When Pa2VS5 [C2/c] is calculated with r2SCAN, the density is 6.74 g/cc and the E_coh per atom is 5.81 eV per atom.